First-principles data

* Mg₃₀NiMnO₃₂ (space group P4/mmm): r2SCAN magnetic ordering temperature in the mean-field approximation 216 K, Curie-Weiss temperature θ$_{CW}$ -137 K, width of the magnon spectrum 61 meV
* Au$_{2}$Mg (space group No. 63): r2SCAN position of the reflectivity dip 400 nm, reflectivity at the bottom of the spectral dip 34 %